DFT results

Formula, Symmetry, Functional, Magnetic moment [μB per atom]
MgZn3S4, P3m1, r2SCAN meta-GGA, 0.00